Calculated properties

compound & system & method & remark & band centre of the minority-spin Mn d states in the conduction band above the VBM [eV] & bottom of the minority-spin Mn d level in the conduction band above the valence band edge [eV] & top of the minority-spin-channel Mn d band inside the conduction band, referenced to the VBM [eV] & occupancy of the minority-spin Mn d resonance in the conduction band [%] & Mn weight of the minority-spin Mn d level in the CB [%] \\
\hline
bulk Si (Fd-3m) containing Mn_Si defects at a site fraction of 1.56% (7.7×10²⁰ cm⁻³) & without spin-orbit coupling, r2SCAN cell size and shape kept as before doping, periodically spaced neutral dopants, local point group -43m & LAK on r2SCAN geometries & not checked against measurements; the valence band edge is ill-defined & 1.89 & 1.19 & 2.62 & 0.0 & 49 \\